Calculated properties

## Fe1 Mn4 Ni5 (101) [P4/mmm], 10.7 Å thick film
r2SCAN meta-GGA results
specific surface energy: 2.16 J m⁻²

## S1 Se2 Sr3 (11-20) [P-3m1], 8.7 Å thick film
HISS results
remark: doubtful: it includes the strain energy of another functional's geometry
specific surface energy: 0.81 J m⁻²

## TiTaW2 [F-43m], (110) surface, 9.0 Å film
r2SCAN meta-GGA results
specific surface energy: 2.73 J m⁻²

## Te (110) [Pm-3m], 8.9 Å thick film
DFT-LDA results
specific surface energy: 0.44 J m⁻²